DFT results

compound; symmetry; system; theory; remark; result
Na2CuAsS4; I-42m, No. 121; -; WC; -; volume 22.6 Å³/atom
Pb3GeSn2; P3m1; -; LDA; without LO-TO splitting; top optical phonon 201 cm-1
Al3NPAs; Imm2, No. 44; -1% (001) biaxial strain; LDA; -; calculated band gap 0.22 eV
MgZnSiO4; Imma, No. 74; -; GGA-PBEsol; -; "shear modulus (Hill average) 92.84 GPa; Young's modulus (Hill average) 237.2 GPa; Poisson's ratio (Hill average) 0.278; longitudinal speed of sound in a polycrystal 8.198 km/s; transverse speed of sound in a polycrystal 4.548 km/s"
InAl; P21/m, No. 11; in the InSn lattice; GGA-PBEsol; -; calculated band gap 0.00 eV
AlPS3Se; P1, No. 1; -0.8% (001) biaxial strain; r²SCAN; -; "longest distance from Al to its first shell of neighbours 2.397 Å; strain normal to the (001) plane 0.880 %"
In5Al3Sb8; Cm, No. 8; -; MACE-MPA-0 (machine-learned potential); -; bulk modulus 44 GPa
CaPdO3; P6322; -; SG4; without LO-TO splitting; top optical phonon 607 cm-1